DFT results

V4TiSi3 (I4/mcm, tetragonal) (biaxially strained by -1.2% in the (001) plane) was studied in DFT (PBE), where its energy relative to the unstrained cell equals 5.339 meV/atom and its mean in-plane stress, positive in tension equals -4.974 GPa.